First-principles data

* monoclinic CeB4O6(OH)2Cl (No. 9): r²SCAN+U opposite-spin valence band edge below the VBM 2.11 eV, CBM offset between the two spin channels 0.88 eV
* monoclinic K2La2PaS6 (No. 12): r²SCAN+rVV10 opposite-spin valence band edge below the VBM 2.29 eV, CBM offset between the two spin channels 0.08 eV
* MgCd2NpO6 (P21/c): r²SCAN+U opposite-spin valence band edge below the VBM 0.02 eV, CBM offset between the two spin channels 0.08 eV
* orthorhombic LiCd2CrF8 (No. 65): r²SCAN+U opposite-spin valence band edge below the VBM 1.58 eV, CBM offset between the two spin channels 0.23 eV
* trigonal Rb3PuV2O8 (No. 164): r²SCAN+U opposite-spin valence band edge below the VBM 2.38 eV, CBM offset between the two spin channels 0.23 eV
* triclinic C13H15CuN3O6S (No. 2): r²SCAN+rVV10 opposite-spin valence band edge below the VBM 0.33 eV, CBM offset between the two spin channels 0.10 eV
* orthorhombic K3Np2O5F2 (No. 63): r²SCAN+U opposite-spin valence band edge below the VBM 0.08 eV, CBM offset between the two spin channels 0.37 eV
* cubic TiCrFeGa (No. 216): r2SCAN meta-GGA opposite-spin valence band edge below the VBM 0.83 eV, CBM offset between the two spin channels 0.41 eV
* Tl3PuS3 (P21/m): r²SCAN+rVV10 opposite-spin valence band edge below the VBM 1.23 eV, CBM offset between the two spin channels 0.05 eV
* tetragonal Fr3WF7 (No. 127): r²SCAN+U opposite-spin valence band edge below the VBM 1.49 eV, CBM offset between the two spin channels 0.96 eV
* triclinic BaAg2NpBr8 (No. 2): r²SCAN+U opposite-spin valence band edge below the VBM 0.00 eV, CBM offset between the two spin channels 0.83 eV
* NiMn3Cm4O12 (P-1): r²SCAN+U opposite-spin valence band edge below the VBM 0.89 eV, CBM offset between the two spin channels 1.44 eV
* monoclinic Pb2GdSbO6 (No. 12): r2SCAN meta-GGA opposite-spin valence band edge below the VBM 0.00 eV, CBM offset between the two spin channels 0.03 eV
* triclinic C22H22MnN8O6S2 (No. 2): r²SCAN+rVV10 opposite-spin valence band edge below the VBM 1.81 eV, CBM offset between the two spin channels 0.01 eV
* rhombohedral CeCr3(BO3)4 (No. 155): r²SCAN+U opposite-spin valence band edge below the VBM 2.26 eV, CBM offset between the two spin channels 0.84 eV
* triclinic LaMgFe2O6 (No. 1): r²SCAN+U opposite-spin valence band edge below the VBM 0.19 eV, CBM offset between the two spin channels 0.87 eV
* monoclinic Cs2KU2Si4O14 (No. 10): r²SCAN+U opposite-spin valence band edge below the VBM 1.09 eV, CBM offset between the two spin channels 0.19 eV
* tetragonal Cs3OsF7 (No. 127): r2SCAN meta-GGA opposite-spin valence band edge below the VBM 0.61 eV, CBM offset between the two spin channels 2.41 eV
* monoclinic Ba2InIrO6 (No. 12): r2SCAN meta-GGA opposite-spin valence band edge below the VBM 0.33 eV, CBM offset between the two spin channels 1.81 eV
* Gd(IO3)3 (P21/c): r2SCAN meta-GGA opposite-spin valence band edge below the VBM 0.07 eV, CBM offset between the two spin channels 0.02 eV
* triclinic C9H6EuN3O7 (No. 2): r²SCAN+rVV10 opposite-spin valence band edge below the VBM 0.11 eV, CBM offset between the two spin channels 2.18 eV
* triclinic Ac2NiNpO8 (No. 2): r²SCAN+U opposite-spin valence band edge below the VBM 0.10 eV, CBM offset between the two spin channels 0.01 eV
* orthorhombic Cr2Se2BrCl (No. 25): r²SCAN+rVV10 opposite-spin valence band edge below the VBM 0.04 eV, CBM offset between the two spin channels 1.42 eV
* orthorhombic Ag3WCl8 (No. 21): r²SCAN+U+rVV10 opposite-spin valence band edge below the VBM 0.12 eV, CBM offset between the two spin channels 0.66 eV